hybrid DFT (HSE06) gives the Ge4 Ir1 Pt1(110) surface (space group I41/amd, no. 141) (8.4-Å-thick slab) (remark: doubtful: it includes the strain energy of another functional's geometry) a surface energy of 1.12 J/m2.

vdW-DF-cx predicts that a neutral Bi-on-Te antisite (6-fold site) in BiTeO4 (space group Cc) (24-atom cell) has a theoretical widest gap near the Fermi level of 1.401 eV and a theoretical gap between filled and empty levels of 0.000 eV.

DFT (r2SCAN) gives Cu1 Ir2 Mg1 Sc4 (space group R-3m, no. 166) a lattice constant a of 4.630 Å and a lattice constant c of 22.77 Å.

PET-OMat-S (machine-learned potential) predicts that In5 Ni1 Y3 (space group P-62m, no. 189) (remark: without LO-TO splitting) has a highest zone-center phonon frequency of 166 cm-1.

DFT (r2SCAN) predicts that the Cr1 Hf2 In1(110) surface (space group P4/mmm, no. 123) (9.2-Å-thick slab) (remark: doubtful: the cells may be in different spin or electronic states, so their differences needn't come from the stated change) has a surface energy of 1.98 J/m2.

DFT (PBEsol) gives C1 Si12 Sn3 (space group Fmm2, no. 42) (remark: doubtful: the cell and its end members may not have kept one structure) an energy of mixing from CSi3 and SnSi3 in the P-4m2 structure of 25.07 meV/atom.

MACE-MPA-0 (machine-learned potential) gives Ag1 S1 Te1 Y1 (space group C2/m, no. 12) a volume of 26.2 Å³/atom.

hybrid DFT (HSE06) gives Sr2AsCl (space group R-3m) a theoretical smallest direct gap of 2.051 eV.

DFT (r2SCAN) gives As substituting for C in LaCO (space group C2/m) (1 in 8) a net spin moment of the cell of 1 μB and a largest spin moment on one atom of 0.245 μB.

optPBE-vdW predicts that Co1 Ge1 Pt1 Si1 (space group Pmc21, no. 26) has a density of states within about 0.4 eV of the Fermi level of 0.288 states/eV per atom.

DFT-LDA predicts that Ag1 Al4 Ti3 (space group P2/m, no. 10) has a density of states within about 0.4 eV of the Fermi level of 0.747 states/eV per atom.

hybrid DFT (HSE06) gives a thin (110)-oriented layer of Al3 La1 Sc2 (thickness ≈ 12 Å, indices referred to the ordered cell) a theoretical band gap of 0.00 eV.

BLYP gives In substituting for Al in Mg2RhAl4Ge2 (space group C2/m) (1 in 16) (remark: doubtful: it includes the strain energy of another functional's geometry) a substitution energy of 1.16 eV.

DFT (PBEsol) gives an As(Bi) center (next to 8 Bi and 4 Ca) in Bi6 Ca1 La1 (space group P4/mmm, no. 123) (1 out of 24) (remark: doubtful) a substitution energy of 0.12 eV.

MACE-MPA-0 (machine-learned potential) gives a Ni(Pd) center in antiperovskite Co3PdN (1 out of 8) a substitution energy of 0.37 eV.

DFT-LDA gives a Ta(Ge) center in A15 Nb3Ge (space group Pm-3n, no. 223) (1 out of 8) a density of states within about 0.4 eV of the Fermi level of 0.977 states/eV per atom.

EV93 gives SrYSe2F (space group P4/nmm) a theoretical smallest direct gap of 0.448 eV.

DFT (PBEsol) predicts that Hf3 Pd4 Ti4 Zr1 (space group I4mm, no. 107) has a theoretical band gap of 0.00 eV.

DFT (r2SCAN) gives KRb3Na2Ir2Br12 (space group Cm) (remark: doubtful: it includes the strain energy of another functional's geometry) an energy of mixing from Rb2NaIrBr6 and K2NaIrBr6 in the P-3m1 structure of 0.105 meV/atom.

hybrid DFT (HSE06) gives a N(B) center (next to 1 B and 2 C) in B2 C1 Y1 (space group Pbam, no. 55) (1 out of 16) a density of states within about 0.4 eV of the Fermi level of 0.179 states/eV per atom.

DFT (r2SCAN) predicts that the (010) surface of AgBi2S3F (space group P21/m) (9.8 Å film) has an ionization energy of 4.96 eV.

MACE-MPA-0 (machine-learned potential) predicts that As1 La1 Te1 (space group Pnma, no. 62) has a formation energy of -1.33 eV/atom.

DFT (PBEsol) gives a V(S)⁰ center (next to 1 Cu and 3 In) in Cu1 In1 S2 (space group R3m, no. 160) (relative to the pure elements, supercell of 28 atoms) a formation energy of 1.94 eV.

TM gives a V(Co)⁰ center (site 2 of 2) in C2 Co3 O10 Se2 (space group C2/m, no. 12) (relative to the pure elements, supercell of 34 atoms) (remark: doubtful: it includes the strain energy of another functional's geometry) a formation energy of 3.16 eV.